| formula | space group | system | functional | remark | result |
|---|---|---|---|---|---|
| PtMn2Cr | No. 225 | - | HSE06 | - | electronic density of states near the Fermi level (within about 0.2 eV) 0.606 states/eV per atom; spin polarisation near the Fermi level -74.78 %; maximum local spin moment 4.231 μB |
| Na2ReF6 | P-3m1 | - | PBEsol | doubtful: the cell is unstable against strain in DFT | C11 74.34 GPa; C12 29.29 GPa; C13 21.97 GPa; C33 27.13 GPa; C44 -14.23 GPa |
| In2SeS | No. 10 | - | HSE06 | doubtful: it includes the strain energy of another functional's geometry | formation energy from the elements -0.6 eV atom⁻¹ |
| CdTa2Br6 | No. 12 | - | rev-vdW-DF2 | - | electronic density of states near the Fermi level (within about 0.2 eV) 0.357 states/eV per atom |
| SnCdAg2Se3Te | No. 8 | - | HSE12 | - | theoretical lowest direct band-gap energy E_dir 0.986 eV |
| Lu2La2SiGeO | No. 65 | - | r2SCAN | - | theoretical density 7.609 g cm⁻³; mean distance to the closest neighbouring atom 2.632 Å; lattice parameter a 6.333 Å; length of lattice vector b 16.20 Å; lattice parameter c 6.334 Å |
| Co4FeCr3 | No. 10 | - | PET-OMat-S (machine-learned potential) | - | atomic volume 11 Å3/atom |
| Ni2PbF6 | No. 162 | - | MS-PBEl | doubtful | conduction-band effective mass 2.31 m_0 |
| Al2InN2Sb | No. 8 | - | HSE06 | without LO-TO splitting | highest-frequency Γ mode without LO–TO splitting 824 cm⁻¹ |
| Sn4Rh5CoY4 | No. 6 | - | PET-OMat-S (machine-learned potential) | - | lowest optical phonon frequency at Γ (imaginary shown as negative) 76.06 cm⁻¹ |
| stannite-type InMn2CuSe4 | - | uniaxial strain ∥ [110]: +0.5% | vdW-DF-C09 | - | maximum local spin moment 4.438 μB |
| MnCd4S4Se | No. 82 | without spin polarization | r2SCAN | - | atomic volume 24 Å3/atom |